Calculated properties

With r²SCAN, we obtain for a neutral Hf-site vacancy (next to 4 Se and 2 Te) in a sheet of HfSeTe (27-site supercell, all Δμ = 0 relative to the elemental phases) a formation enthalpy of 5.57 eV.
With r2SCAN+rVV10, we obtain for a neutral In-site vacancy (site 2 of 2) in ordered In0.6Al0.4As (C2/m, No. 12) (30-site supercell, all Δμ = 0 relative to the elemental phases) a formation enthalpy of 1.63 eV.
With mBEEF, we obtain for a neutral Sc-site vacancy in LuScB2O6 (R-3, No. 148) (40-site supercell, all Δμ = 0 relative to the elemental phases) (remark: doubtful: it includes the strain energy of another functional's geometry) a formation enthalpy of 14.98 eV.
With PET-OMat-S (machine-learned potential), we obtain for a neutral S antisite on the P site in NiPS (Pca2_1, No. 29) (24-site supercell, all Δμ = 0 relative to the elemental phases) a formation enthalpy of 0.54 eV.